First-principles data

HSE predicts that In_Hf in hafnium dioxide (HfO2) in Pca21 (total magnetization (μB): 0 for q = -1, 1 for q = -2) (remark: one charge is never the lowest (negative U); from an extrapolated curve; such values missed their lab check) has an E_rel (q = -2, from the q = -1 geometry) of 0.84 eV and a Huang-Rhys parameter for charge state -2, from the relaxed geometry of charge state -1 of 20.